| formula | symmetry | theory | cell volume per atom [Å³/atom] |
|---|---|---|---|
| orthorhombic Ti$_2$MoWSi$_8$ | C222, No. 21 | DFT-PBEsol | 13.5 |